With r2SCAN, we obtain for CsNi3O6 (R-3) a formation energy of -1.18 eV per atom.
With PBEsol, we obtain for MgB<sub>2</sub>C<sub>2</sub> (Pnnm) a calculated band-gap energy of 1.20 eV.